Computed values

Within HSE06, Cu at the B position in zinc-blende BN is found to have a r_min(Cu–N), charge state q = +1 of 1.79 angstrom, a Δr(Cu) from the lattice site, q = +1 of 0.01 angstrom, a r_min(Cu–N), charge state q = 0 of 1.78 angstrom, a Δr(Cu) from the lattice site, q = 0 of 0.07 angstrom, a r_min(Cu–N), charge state q = -1 of 1.79 angstrom and a Δr(Cu) from the lattice site, q = -1 of 0.01 angstrom.

Cu on Y's site in YAl3N4 (Cm) (an ordered alloy) was studied in DD-RSH-CAM, where its r_min(Cu–N), charge state q = -1 equals 1.95 angstrom and its Δr(Cu) from the lattice site, q = -1 equals 0.07 angstrom.